Simulation summary

Compound & Symmetry & Case & Functional & Remark & Result & observed \\
\hline
cerium rhodium germanide CeRh$_6$Ge$_4$ & P-6m2 & - & r2SCAN & - & net magnetization 0.00 μ_B/atom & - \\
MnFeAl & P4/nmm & (110) surface & r2SCAN & - & surface formation energy 1.71 J m⁻² & - \\
triclinic copper tungstate & - & - & r²SCAN+U & - & crystallographic density D$_x$ 7.73 g/cm3; signed distance to the hull of all other phases (positive above) -7 meV atom⁻¹ & density 7.79 g/cm³ (distorted wolframite, single crystal, X-ray density, X-ray diffraction) \\
intermetallic ScCuIn$_2$ & I4/mmm & - & r2SCAN & - & crystallographic density D$_x$ 7.24 g/cm3; signed distance to the hull of all other phases (positive above) 11 meV atom⁻¹; cohesive energy per atom 3.56 eV per atom; N(E$_F$) 0.29 per eV per atom & - \\
Ga$_2$Ba$_4$NaB$_8$O$_{18}$Br$_3$ & P4$_2$nm & - & r2SCAN & - & formation energy -2.69 eV per atom & - \\
Bi3SeCl7 & P3m1 & - & vdW-DF-cx & - & formation energy -1.00 eV per atom & - \\
enstatite (magnesium metasilicate) & - & - & DD-RSH-CAM & - & computed DD-RSH-CAM direct–fundamental gap difference E$_g$,dir − E$_g$ 0.00 eV & - \\
Sn$_3$SiO$_5$ & P2$_1$ & - & HSE06 & - & computed E$_{gap}$ 2.28 eV & - \\
ordered Hf$_{0.5}$Zr$_{0.5}$N & R-3m & - & LDA & - & incompressibility 292 GPa & - \\
Ru$_4$Ba$_7$O$_{15}$Br$_2$ (0001) surface & R-3m & - & r2SCAN & - & surface formation energy 0.14 J m⁻² & - \\
intermetallic RhCuBe$_2$ (112) surface & P4/mmm & - & r2SCAN & - & WF 4.53 eV & - \\
L12 AgAu3 & Pm-3m & - & r2SCAN & - & formation energy -0.06 eV per atom & - \\
bismuth tin telluride Bi$_2$SnTe$_4$ & R-3m & (0001) surface & DD-RSH-CAM, as a correction to r²SCAN+rVV10 & - & depth of the DD-RSH-CAM conduction band minimum below the vacuum level 4.34 eV; E$_{vac}$ − E$_{VBM}$ (DD-RSH-CAM, lowest-energy surface) 4.86 eV & - \\
IrSi$_{29}$N$_{40}$ & P1 & - & r2SCAN & the magnetic order is undecided & net magnetization 0.01 μ_B/atom & - \\
intermetallic Lu$_2$IrIn (102) surface & P4/mmm & - & r2SCAN & - & surface formation energy 1.11 J m⁻² & - \\
barium strontium titanium oxide BaSr$_4$Ti$_5$O$_{15}$ & P4/mmm & (101) surface & r2SCAN & - & surface formation energy 1.32 J m⁻² & - \\
La17YSc6O36 & P1 & (001) surface & r2SCAN & may be polar & surface formation energy 1.22 J m⁻² & - \\
palladium(II) selenide & P4$_2$/mbc & B interstitial defect & the study of a defect (r²SCAN, against HSE06's band edges) & - & mid-gap defect formation energy in the most favourable chemical-potential limit 1.31 eV; interstitial formation energy at mid-gap (elemental reference) 1.19 eV & - \\
Y4In2O & P21/m & - & r2SCAN & - & shear modulus μ 30 GPa; Young's modulus 76 GPa & - \\
potassium copper telluride KCuTe & P6$_3$/mmc & - & HSE06 & - & computed smallest direct gap 1.75 eV & - \\
GdPd3 & Pm-3m & (111) surface & r2SCAN & - & surface formation energy 1.45 J m⁻² & - \\
copper beryllium chloride Cu$_2$BeCl$_4$ & I-42m & - & HSE06 & - & computed E$_{gap}$ 4.05 eV & - \\
tantalum vanadium carbide TaV$_2$C$_2$ & R-3m & (01-18) surface & r2SCAN & - & WF 3.76 eV & - \\
potassium cadmium arsenide KCdAs & P4/nmm & - & a fit to the RPA's screening (on r²SCAN's bands) & - & screening wavenumber 1.16 Å⁻¹ & - \\